Simulation summary

tetragonal F2 Fe1 Sn2 Te2 in P-4m2 was studied in HSEsol, where its largest spin moment on one atom equals 3.270 μB.

rhombohedral Cr3 Fe2 O8 in R3m was studied in HSE03 (remark: doubtful: the run may have ended in a false, metastable or unconverged electronic or spin state), where its largest spin moment on one atom equals 4.078 μB.

Within HSE06, MnCu2NiTe4 in P-42m is found to have a largest spin moment on one atom of 4.103 μB.

tetragonal Eu1 Ge1 Li2 S4 in I-42m (biaxially strained by -0.75% in the (100) plane) was studied in PBEsol, where its largest spin moment on one atom equals 6.601 μB, its energy relative to the unstrained cell equals 0.747 meV/atom and its mean in-plane stress, positive in tension equals -0.687 GPa.